First-principles data

| Formula | Space group | Case | Theory | Remark | Result |
|---|---|---|---|---|---|
| adsorbed C2H4 on the aluminum-terminated (001) surface of θ-phase CuAl2 precovered by 10.9 nitrogen atoms per square nanometer | - | periodic surface cell of 1.46 square nanometres | rev-vdW-DF2 | this method missed its lab check on clean surfaces; the surface itself rearranges; may include a further rebuilding of the surface | E_ads (negative if bound) -0.36 eV; adsorption energy penalty vs. the clean surface (positive = weaker binding) 0.82 eV |
| beryllium–rubidium neutral-atom pair in isolation | - | lowest electronic state found, relative to the separated-atom limit | scalar-relativistic Hartree-Fock | not checked against measurements | interaction energy at a separation of 1.4 Å 11.47 eV; interaction energy at a separation of 1.5 Å 8.589 eV; interaction energy at a separation of 1.6 Å 6.646 eV; interaction energy at a separation of 1.8 Å 4.363 eV; interaction energy at a separation of 2 Å 3.143 eV; interaction energy at a separation of 2.2 Å 2.302 eV |
| wz-GaN with a cation-site In concentration of 16.7% | - | (0001) film, -2% biaxial strain, one Ga40In8N48 SQS, single-domain | r²SCAN+rVV10 | not checked against measurements | elastic constant C11 361 GPa; elastic constant C12 160 GPa; elastic constant C13 109 GPa; elastic constant C33 405 GPa; elastic constant C44 82 GPa |
| Ti(C6H6)2/C49-TiSi2(021) (Si-terminated, a < c < b) | - | - | detailed balance with unit sticking on optB88-vdW//rev-vdW-DF2 | the same calculation in rev-vdW-DF2 missed its lab check on binding energies | log10(k_des/s⁻¹) at 200 °C 7.1; log10(k_des/s⁻¹) at 300 °C 8.7; log10(k_des/s⁻¹) at 400 °C 9.9 |
| SiF2 adsorbed on Si-terminated Mo3Si(110) | - | - | r²SCAN+rVV10//rev-vdW-DF2 | the same calculation in rev-vdW-DF2 missed its lab check | E_ads (negative if bound) -2.31 eV; energy of formation from HF(g), SiH4(g) and H2(g) -3.16 eV |
| (101)-oriented anatase TiO2 with a clean surface | - | reaction MoO2Cl2 → MoO2Cl* + Cl* (dissociative adsorption), 1.16 nm² simulation cell | r²SCAN+rVV10 | - | TS distance between the Mo and O atoms that become bonded 2.01 Å; TS distance between the Cl and Ti atoms that become bonded 2.61 Å; R(Mo-Cl) in the transition-state geometry, bond broken 2.56 Å; lower bound on the TS imaginary frequency 45 1/cm |
| Al1 N1 | - | As_N center, charge +3, spin 1/2, about C1 symmetry, nucleus: Al with 3 N at 1.82 to 1.85 Å and 1 As at 2.51 Å, 2.51 Å from the atom with the most spin | hybrid DFT (HSE06) | - | quadrupole coupling constant C_Q(²⁷Al) 21.6 MHz; EFG asymmetry (V_xx − V_yy)/V_zz 0.22; Voronoi atomic spin population ρ 0.054 electrons; l = 1 component of the spin population in the atom's PAW sphere 0.012 electrons; d contribution to the site's PAW-sphere spin magnetisation 0.008 electrons |
| isolated MgO(110) slab of 10 cation planes built from the B1 (Fm-3m) phase | - | 2×2 supercell, 3 H2O adsorbed on each surface per 50 Å² cell | r²SCAN+rVV10 | this method missed its lab check | specific surface energy (mean of both faces, relative to the crystal and free H2O at 0 K) 0.30 J/m²; E_ads per H2O on the clean slab (negative if exothermic) -2.478 eV |
| wurtzite-phase GaN(0001) film with top and bottom CoAl(110) electrodes shorted together | - | ferroelectric: 8 cation layers, single domain, electrodes: CsCl-type CoAl strained to the ferroelectric, interfaces: abrupt | PBEsol with a finer k-mesh on r²SCAN+rVV10 geometries | the same calculation in r2SCAN+rVV10 missed its lab check; sensitive to spin; includes any change in the interface's bonding | electron barrier change ΔΦ_n upon polarization switching (away from the electrode minus toward it) -0.74 eV |
| TiCpNCl3 adsorbed on N/Ti-terminated TiN(100) | - | - | rev-vdW-DF2 | - | d_min(Ti_ads-Ti_surf) 3.19 Å; shortest adsorbate-to-substrate Cl–Ti bond distance 2.47 Å; shortest adsorbate-to-substrate N–Ti bond distance 1.81 Å; maximum Ti-C bond length within the adsorbate 2.48 Å; longest C-C bond length in the adsorbate 1.42 Å; maximum Ti-Cl bond length within the adsorbate 2.66 Å |
| W | Pm-3n | bound vacancy–fluorine pair, energetically most favorable W site | r²SCAN+rVV10 on rescaled r²SCAN geometries | not checked against measurements | base-10 logarithm of the number of vacancies per host atom needed to bind half of the fluorine atoms at 100 °C -46.6; base-10 logarithm of the number of vacancies per host atom needed to bind half of the fluorine atoms at 400 °C -26.1; base-10 logarithm of the number of vacancies per host atom needed to bind half of the fluorine atoms at 800 °C -16.5 |
| production of NH2⁻ plus RuCl by dissociative attachment of a free electron to vapor-phase RuCl(NH2) | - | - | B2GP-PLYP-D3(BJ)//ωB97X-D3(BJ) | not checked against measurements | 0 K thermochemical limit for the reaction 2.40 eV |
| amorphous InGaZnO4 (a-InGaZnO4) | - | O atom (bonded to 2 In, 1 Ga and 1 Zn; 2.33 Å from the defect) at an O vacancy (charge 0; the missing O was bonded to 2 In, 1 Ga and 1 Zn; nearest metals In at 2.0 Å, In at 2.1 Å, Ga at 2.4 Å, Zn at 2.4 Å and In at 3.2 Å) | DFT (r2SCAN) | such values missed their lab check; a learned potential made the glass | C_Q(¹⁷O) -2.27 MHz; electric-field-gradient (EFG) asymmetry η 0.65 |
| La1 Si2 | I41/amd | lanthanum–silicon divacancy | DFT (r2SCAN) | this method missed its lab check on diffusion in compounds; a lower path may exist | in-plane migration energy E_m (⊥ c) 1.84 eV; activation energy for diffusion in the basal plane (formation + migration), stoichiometric crystal at 300 °C 3.35 eV; migration energy along the c axis 1.84 eV; c-axis diffusion activation energy Q, E_f + E_m, stoichiometric composition at 300 °C 3.35 eV |
| Pt(CO)2(PF3) → Pt(CO)2 + PF3 (gas phase) | - | - | PBE0-D3(BJ)//ωB97X-D3(BJ) | not checked against measurements | dissociation energy at 0 K 1.13 eV |
| lithium–manganese neutral-atom pair in isolation | - | unrestricted formalism, lowest electronic state obtained | scalar-relativistic r²SCAN | spin-contaminated, so the true ground state's may differ | number of spin-up minus spin-down electrons with the atoms 1.1 Å apart 2; number of spin-up minus spin-down electrons with the atoms 1.2 Å apart 2; number of spin-up minus spin-down electrons with the atoms 1.4 Å apart 4; number of spin-up minus spin-down electrons with the atoms 1.5 Å apart 4; number of spin-up minus spin-down electrons with the atoms 1.6 Å apart 4; number of spin-up minus spin-down electrons with the atoms 1.8 Å apart 4 |